Simulation summary

HSE run on 2H-WSe₂, Mo on the W site paired with H at an interstitial site, 2H polytype, at the measured lattice, charge +1, Cs symmetry, local vibrational mode: the 2nd highest of 3 found about its light atoms finished: harmonic wavenumber = 1369 cm-1
rev-vdW-DF2 run on bare GaN(101̄0), band of the antisymmetric Si-C stretch of CH3 bonded to Si (mixed with the rock of CH3 bonded to Si; the higher in wavenumber of 2 such; 2 modes per cell) at the reacting site after the step SiMe3(NMe2) → SiMe3* + NMe2*, 1.0 nm² cell (remark: the product may have lower forms) finished: harmonic band position averaged over modes with intensities as weights = 667 cm-1
r2SCAN+rVV10 run on zincblende ZnS(110) surface with one H₂S adsorbed per surface Zn atom and 1/3 of the molecules dissociated to SH + H, band of the S-H stretch of weakly hydrogen-bonded SH2 bonded to Zn (the 3rd highest in wavenumber of 3 such; 2 modes per cell) at the reacting site before the step S-H* + SiMe3(NMe2) → S-SiMe3* + HNMe2, 1.2 nm² cell finished: harmonic band position averaged over modes with intensities as weights = 2310 cm-1, harmonic band position after H → D exchange = 1661 cm-1
r2SCAN+rVV10 run on alpha-cristobalite SiO₂ (101) surface carrying 4.9 × 10¹⁴ single silanols/cm², gain peak (mostly the O-H stretch of hydrogen-bonded OH bonded to Si; the lower in wavenumber of 2 such) in the infrared difference spectrum (after less before, reacting groups only, field normal to the surface, 20 cm-1 line width) of the step O-H* + HfCp(NMe2)3 → O-Hf(C5H5)(NMe2)2* + HNMe2, 1.6 nm² cell (remark: such values missed their lab check in r2SCAN+rVV10; the product may have lower forms) finished: harmonic wavenumber = 2596 cm-1
r2SCAN+rVV10 run on (2×2)-O/Ir(111), 0.25 ML in fcc hollow sites, band of the symmetric Ir-O stretch of OH bonded to two Ir (one mode per cell) at the reacting site after the step RuCp2 → C10H9Ru* + H* (RuCp2 dissociates at a C-H bond of a ring), 1.0 nm² cell (remark: such values missed their lab check in r2SCAN+rVV10; the product may have lower forms) finished: harmonic wavenumber = 446 cm-1, harmonic band position after H → D exchange = 439 cm-1
GGA-PBEsol run on Si(001)-2×1 with all other surface sites capped by H, band of the symmetric Ge-H stretch of GeH2 bonded to two Ge (one mode per cell) at the reacting site after the step Ge2H6(g) → Ge2H5* + H* (at the two atoms of one dimer (bare Si and bare Ge)), 2.4 nm² cell (remark: the product may have lower forms) finished: harmonic wavenumber = 2044 cm-1
r2SCAN+rVV10 run on Ru(0001) with 0.25 ML of O in hcp hollows, (2×2), band of the Ru-O stretch of O bonded to three Ru and Ti (the higher in wavenumber of 2 such; one mode per cell) at the reacting site after the step Ti(NMe2)4 → Ti(NMe2)3* + NMe2*, 1.0 nm² cell (remark: such values missed their lab check in r2SCAN+rVV10; the product may have lower forms) finished: harmonic wavenumber = 478 cm-1, harmonic band position after H → D exchange = 475 cm-1
r²SCAN run on molybdenite (MoS₂) (space group P6₃/mmc), Cl on the S site paired with N on the S site, 2H polytype, at the measured lattice, charge 0, C3v symmetry, local vibrational mode: the highest of 3, 2-fold degenerate finished: harmonic wavenumber = 590 cm-1, harmonic frequency from the reduced set of displacements used to compare functionals = 592 cm-1, harmonic wavenumber after ¹⁴N → ¹⁵N isotopic substitution at the defect N atom = 571 cm-1
r²SCAN run on wurtzite ZnO, Al on the Zn site paired with a Zn monovacancy, charge -1, C1 symmetry, local vibrational mode: the 4th highest of 7 found about its light atoms, mostly of atoms other than the defect's Al (remark: its lab check passed, but had no case like this; the defect has a further local mode, which wasn't calculated) finished: harmonic wavenumber = 661 cm-1
PBEsol at r2SCAN's lattice run on rhombohedral LaAlO₃ (space group R3̄c), N on the O site paired with H at an interstitial site, charge 0, C1 symmetry, local vibrational mode: the highest of 2, mainly a stretch of N-H finished: harmonic wavenumber = 3384 cm-1
GGA-PBEsol run on β-Si₃N₄(0001) surface terminated with 6.0 OH and 6.0 NH per nm², band of the bend of NH bonded to two Si (the higher in wavenumber of 2 such; one mode per cell) at the reacting site before the step O-H* + Hf(NMe2)4 → O-Hf(NMe2)3* + HNMe2, 1.5 nm² cell (remark: such values missed their lab check in r2SCAN+rVV10) finished: harmonic wavenumber = 1165 cm-1
r2SCAN+rVV10 run on hydroxylated α-Al₂O₃(0001) with a bridging OH density of 15.3 nm⁻², band of the torsion of CH3 bonded to Si (mixed with the skeletal bend at OH bonded to two Al; skeletal bend at Al bonded to six O; 4 modes per cell) at the reacting site before the step O-SiMe3* + Al2Me6 → O-Al2Me5* + SiMe4 (earlier: SiMe3(NMe2) binds at O-H and loses NMe2 as HNMe2), 1.4 nm² cell (remark: such values missed their lab check in r2SCAN+rVV10; less sure, as it couples to atoms that were held) finished: harmonic band position averaged over modes with intensities as weights = 343 cm-1, harmonic band position after H → D exchange = 299 cm-1
r2SCAN+rVV10 run on adsorbate-free Co(0001), band of the C-C stretch of CH bonded to two C (the 2nd highest in wavenumber of 4 such; one mode per cell) at the reacting site after the step aniline → NHPh* + H* (aniline dissociates at a bond to H), 0.8 nm² cell (remark: such values missed their lab check in r2SCAN+rVV10; the product may have lower forms) finished: harmonic wavenumber = 1355 cm-1, harmonic band position after H → D exchange = 1349 cm-1
GGA-PBEsol run on bare Mo(110), band of the Al-C stretch of CH3 bonded to Al (one mode per cell) at the reacting site after the step AlMe3 → AlMe2* + Me*, 1.1 nm² cell (remark: such values missed their lab check in r2SCAN+rVV10; the product may have lower forms) finished: harmonic wavenumber = 624 cm-1
r2SCAN+rVV10 run on bare Ge(001)-2×1, gain peak (mostly the Ge-H stretch of GeH bonded to three Ge) in the infrared difference spectrum (after less before, reacting groups only, field normal to the surface, 20 cm-1 line width) of the step SiH2Cl2(g) → SiHCl2* + H* (at the two atoms of one dimer (bare Ge and bare Ge)), 2.6 nm² cell (remark: the product may have lower forms) finished: harmonic wavenumber = 2049 cm-1
HSE06 at r2SCAN's lattice run on β-Ga₂O₃ (space group C2/m), Li at an interstitial site, charge +1, Cs symmetry, local vibrational mode: the only one, mainly a stretch of O-Li (remark: its lab check passed, but had no case like this) finished: harmonic wavenumber = 859 cm-1